2H-WSe2 (space group P63/mmc) with O replacing 1% of the Se atoms (3.2×10²⁰ cm⁻³), neutral dopants periodically arranged in the layered bulk, cell fixed to the undoped r2SCAN+rVV10 one, spin-orbit interaction omitted by LAK on r2SCAN+rVV10 geometries (remark: not checked against measurements) → band velocity relative to the undoped band's (corrected for the array's band folding, conduction band, at the level that one electron per dopant would reach) 0.97, spectral weight kept by the unfolded band (conduction band, at the level that one electron per dopant would reach) 98 %, share of the band on O (conduction band, at the level that one electron per dopant would reach) 0.2 %, share of the band on the replaced atom before doping (conduction band, at the level that one electron per dopant would reach) 0.4 %